{"compound": "fluorinated monoclinic HfO2(-111), with 18.3 F per nm², after adding 6.1 HF per nm²", "system": "one impact of a neutral 25 eV Ar atom, incident along the normal, on a line that passes 1.12 Å from H 2.2 Å below the top and 0.58 Å from O 2.9 Å below the top, slab at 0 K, at the moment of the greatest force on the projectile", "method": "PBEsol on r²SCAN geometries", "remark": "not checked against measurements; one trajectory, not a mean", "potential energy (relative to the slab at rest and the projectile far away) [eV]": 7.45}
{"compound": "RuSi", "space_group": "Pm-3m", "system": "Zn diffusion via vacancies, on Si's site, paired with a vacancy of Si, rich limits set by the pure elements or spontaneous vacancies, ignoring other compounds", "method": "DFT (r2SCAN)", "remark": "this method missed its lab check; may not be converged with the cell's size; diffusion in real samples may be far faster", "activation energy of diffusion with equilibrium vacancies (Ru-rich) [eV]": 2.28, "activation energy of diffusion with equilibrium vacancies (Si-rich) [eV]": 2.55}